Computed values

Q: What does optB88-vdW//rev-vdW-DF2 give for the reaction Ru(CH3)(CO)* → Ru(CO)* + CH3* on Ru(0001) (remark: the same calculation in rev-vdW-DF2 missed its lab check)?
A: The activation barrier from the adsorbed reactant is 0.50 eV.

Task: estimate the rev-vdW-DF2 result for the dissociation of adsorbed CH$_2$C into adsorbed CHC and H on Mo(110) (remark: this method missed its lab check; the saddle is mainly another motion than the bond's breaking).
Answer: activation barrier from the adsorbed reactant 0.10 eV